DFT results

When trigonal Si2CGe (P3m1, No. 156) is calculated with GFN1-xTB (tight binding), the DOS within ~0.4 eV of E_F is 0.079 states/eV per atom.

We ran LDA on Co3Cu3Cd2N2 (P-4m2) and found that its DOS within ~0.4 eV of E_F is 0.669 states/eV per atom, its spin polarization near E_F is -35.96 % and its largest local magnetic moment (spin contribution) is 0.905 μB.

When a B substitutional on Cu (site 3 of 3) in hexagonal copper monoxide (P63mc, No. 186) (substituted fraction x = 1/18) is calculated with GGA-PBE, the DOS within ~0.4 eV of E_F is 1.004 states/eV per atom, the spin polarization near E_F is -11.09 %, the total spin magnetic moment of the cell is 4.124 μB and the largest local magnetic moment (spin contribution) is 0.297 μB.

We ran r2SCAN+SOC on trigonal Pt3NiAl6 (P3m1, No. 156) and found that its DOS within ~0.4 eV of E_F is 0.197 states/eV per atom.

We ran GGA-PBE on tetragonal titanium(III) nitride (I4/mmm, No. 139) (-4.5% biaxial strain in the (001) plane) and found that its DOS within ~0.4 eV of E_F is 0.354 states/eV per atom.

We ran GGA-PBE on PtAu (P4/mmm) (remark: doubtful) and found that its DOS within ~0.4 eV of E_F is 0.788 states/eV per atom.

When monoclinic PdNi7Ge4Si4 (Pm, No. 6) is calculated with GGA-PBE, the DOS within ~0.4 eV of E_F is 0.315 states/eV per atom.

We ran GGA-PBEsol on hexagonal Cu6GaSn (P-6m2, No. 187) and found that its DOS within ~0.4 eV of E_F is 0.281 states/eV per atom.

When Ta2MoCN2 (Pm) is calculated with LDA, the DOS within ~0.4 eV of E_F is 0.206 states/eV per atom.

When trigonal Hf2TiC3 (P-3m1, No. 164) is calculated with r2SCAN+rVV10, the DOS within ~0.4 eV of E_F is 0.129 states/eV per atom.

When a B substitutional on Si in tetragonal PbSiGe2 (P-4m2, No. 115) (substituted fraction x = 1/8) is calculated with GGA-PBE (remark: doubtful), the DOS within ~0.4 eV of E_F is 0.158 states/eV per atom.

When the (11-20) facet of NiAs-type nickel bismuthide (P63/mmc, No. 194) (d_slab = 10.3 Å) is calculated with LDA, the DOS within ~0.4 eV of E_F is 0.640 states/eV per atom.

When tetragonal SrCo2As2 (I4/mmm, No. 139) is calculated with WC, the DOS within ~0.4 eV of E_F is 0.754 states/eV per atom, the spin polarization near E_F is 14.89 % and the largest local magnetic moment (spin contribution) is 0.478 μB.

When a C substitutional on B in orthorhombic Mo3B (Cmcm, No. 63) (substituted fraction x = 1/6) is calculated with optB88-vdW, the DOS within ~0.4 eV of E_F is 0.671 states/eV per atom.

We ran GGA-PBEsol on a neutral Hf vacancy in HfMoN2 (P3m1) (36-atom cell) and found that its DOS within ~0.4 eV of E_F is 0.500 states/eV per atom.

We ran GGA-PBE on NiAs-type SnCu and found that its DOS within ~0.4 eV of E_F is 0.297 states/eV per atom.

When an As substitutional on Ge (next to 2 Ge and 2 Sn) in orthorhombic Sn3SiGe2 (Imm2, No. 44) (25% As doping) is calculated with vdW-DF-cx, the DOS within ~0.4 eV of E_F is 0.219 states/eV per atom.

When a N substitutional on C (site 1 of 2) in monoclinic Zr5Al2C3 (C2/m, No. 12) (substituted fraction x = 1/9) is calculated with GGA-PBEsol, the DOS within ~0.4 eV of E_F is 0.338 states/eV per atom.

We ran optB86b-vdW on a Ni substitutional on Cu in orthorhombic WCuAl4 (Cmme, No. 67) (substituted fraction x = 1/6) and found that its DOS within ~0.4 eV of E_F is 0.429 states/eV per atom.

We ran GGA-PBEsol on tetragonal Sr2TiNbO6 (P4/mmm, No. 123) and found that its DOS within ~0.4 eV of E_F is 0.208 states/eV per atom.

When Fe3Si (Fm-3m) is calculated with GGA-PBEsol, the DOS within ~0.4 eV of E_F is 0.833 states/eV per atom, the spin polarization near E_F is 14.32 % and the largest local magnetic moment (spin contribution) is 2.449 μB. Measurements on Fe3Si (Fm-3m) find an ordered moment of 2.3 μB (D03, for Fe, B site, approximate, neutron diffraction).

When a neutral Ti vacancy in tetragonal ZrTiHf2C2N2 (P4/mmm, No. 123) (32-site supercell) is calculated with r²SCAN, the DOS within ~0.4 eV of E_F is 0.189 states/eV per atom.

We ran GGA-PBE on Mn substituting for Cu (site 2 of 4) in Au3Ag2Cu7 (P-4m2) (14.3% Mn) and found that its DOS within ~0.4 eV of E_F is 0.341 states/eV per atom, its spin polarization near E_F is -25.03 %, its total spin magnetic moment of the cell is 4.334 μB and its largest local magnetic moment (spin contribution) is 4.245 μB.

We ran GGA-PBE on WMoC (P21212) (remark: doubtful: the average over energy may be far from the value at the Fermi level itself, and can even change the other way) and found that its DOS within ~0.4 eV of E_F is 0.527 states/eV per atom.

We ran LDA on trigonal In6N5P (P3m1, No. 156) and found that its DOS within ~0.4 eV of E_F is 0.064 states/eV per atom.

When O substituting for C (next to 2 Nb and 4 Ta) in TaNbCN (Pm) (12.5% O) is calculated with GGA-PBEsol, the DOS within ~0.4 eV of E_F is 0.428 states/eV per atom.

When tetragonal NiCuAl2 (P4/mmm, No. 123) is calculated with GGA-PBEsol, the DOS within ~0.4 eV of E_F is 0.234 states/eV per atom.

When Au substituting for Rh in Li2RhGa (F-43m) (1 in 8) is calculated with GGA-PBE, the DOS within ~0.4 eV of E_F is 0.350 states/eV per atom.

When cubic YTaW4 (F-43m, No. 216) is calculated with revTPSS, the DOS within ~0.4 eV of E_F is 0.471 states/eV per atom.

We ran r²SCAN on a neutral Si interstitial in orthorhombic IrAgSi2 (Pmn21, No. 31) (32-site supercell) and found that its DOS within ~0.4 eV of E_F is 0.272 states/eV per atom.

We ran LDA on hexagonal CdZn5 (P-6m2, No. 187) and found that its DOS within ~0.4 eV of E_F is 0.258 states/eV per atom.

We ran GGA-PBE on a neutral Mn vacancy in tetragonal LaMnSi (P4/nmm, No. 129) (24-site supercell) and found that its DOS within ~0.4 eV of E_F is 0.912 states/eV per atom, its spin polarization near E_F is -30.10 %, its total spin magnetic moment of the cell is 12.56 μB and its largest local magnetic moment (spin contribution) is 2.312 μB.